formula; space group; method; remark; net spin moment [Bohr magnetons per atom]
GaHfSbO6; P2_12_12_1; r²SCAN+rVV10; -; 0.00
Mn2IrO6; Pnnm; r²SCAN+U; -; 0.57
Ga3Te4I; C2; r²SCAN+rVV10; -; 0.00
Cu3ZnO4; P-43n; r2SCAN; -; 0.00
Sr5Mn2O9; C2/m; r²SCAN+U; -; 0.00
WCoBe; Imma; r2SCAN; -; 0.57
Zr2WMn2Fe; Cmcm; r2SCAN; -; 0.00
Zr3C; P63/mmc; r2SCAN; -; 0.00
HfSnO4; Pca2_1; r²SCAN+rVV10; -; 0.00
RhVS4; P2/c; r²SCAN+rVV10; -; 0.00
FeSnAs; P2_13; r²SCAN+rVV10; -; 0.00
AuRuF7; Pnma; r²SCAN+rVV10; the magnetic order is undecided; 0.22
C3Sb4; P6/m; r²SCAN+rVV10; -; 0.00
BaNiInO4; Cc; r²SCAN+U; the magnetic order is undecided; 0.00
BiGa3O6; Pnma; r²SCAN+rVV10; -; 0.00
Si6B7P7H36; P2; r2SCAN; -; 0.00
In2BiSb; Cmmm; r²SCAN+rVV10; -; 0.00
Ga2TaO3; P4/nmm; r2SCAN; -; 0.00
Rh3Te8; P2/m; r2SCAN; -; 0.00
Zr6SnSi2; Pnma; r2SCAN; the magnetic order is undecided; 0.19
KAu; Fm-3m; r2SCAN; -; 0.00
NiFeHfO5; P-1; r²SCAN+U; -; 0.00
GaSiSb; Pmn2_1; r²SCAN+rVV10; -; 0.00
K8Ag2MoS8; Cc; r2SCAN; -; 0.00